Computed values

gas-phase DEA channel SiH2(CH=CH2) + e⁻ → C2H3⁻ + SiH2 / CCSD(T)//ωB97X-D3(BJ) (remark: not checked against measurements) / thermochemical threshold energy at 0 K 2.49 eV
gas-phase dissociative electron attachment e⁻ + Ta(OEt) → Ta + OEt⁻ / CCSD(T)//ωB97X-D3(BJ) (remark: not checked against measurements; includes a large, rough spin-orbit shift; spin-contaminated; an atom's spin-orbit lowering may be too small) / thermochemical threshold energy at 0 K 2.80 eV
gas-phase negative ion formation via e⁻ + TeOF4 → TeOF3 + F⁻ / ωB97M-V//ωB97X-D3(BJ) (remark: not checked against measurements; unsure, as CCSD(T) disagrees) / thermochemical threshold energy at 0 K -0.29 eV
the gas-phase dissociative electron attachment e⁻ + BF3(NCMe) → BF2(NCMe)⁻ + F, NCMe: acetonitrile / B2GP-PLYP-D3(BJ)//ωB97X-D3(BJ) (remark: not checked against measurements) / thermochemical threshold energy at 0 K 4.92 eV